First-principles data

TiIrO4 (#14), under uniaxial strain of -0.5% in the [001] direction; DFT (PBE); volume: 10.8 Å³/atom